Computed values

Crystal; Space group; System; Theory; Result; expt.
barium indium niobate (Ba2InNbO6); P4/mmm; (001) biaxial strain, ε = +0.5%; vdW-DF2; theoretical direct gap Eg,dir 1.321 eV; -
HZO (HfZrO4); I-4m2; -; HSE06+D3(BJ)-ATM; theoretical direct gap Eg,dir 5.942 eV; -
InGa2Al3As6; Pm; -; HSE06@PBE; theoretical direct gap Eg,dir 1.487 eV; -
wurtzite MgO; P63mc; -; PBE0@PBE; theoretical direct gap Eg,dir 5.875 eV; MgO (magnesia, Fm-3m): band gap = 7.8 eV
PbSrTi2O6; P4mm; -; GGA-PBE; theoretical direct gap Eg,dir 2.513 eV; -
Ga2PAs; P3m1; on the lattice of In2PAs; PBE0; theoretical direct gap Eg,dir 0.503 eV; GaP0.5As0.5 (alloy, F-43m): smallest direct gap = 2.04 eV (polycrystal, 1e+17 carriers per cm³, 300 K, electroreflectance)
K5NaSe3; P-62m; pressure: 3 GPa; HSE06@PBE; theoretical direct gap Eg,dir 1.990 eV; -
MgCoGeO4; Imma; (010) biaxial strain, ε = +1%; HSE; "theoretical direct gap Eg,dir 3.560 eV; maximum local spin moment 2.507 μB"; -